Co4HfZrSi4 (space group C2/m) was studied in DFT (PBEsol), where its atomic volume equals 13.1 A^3/atom.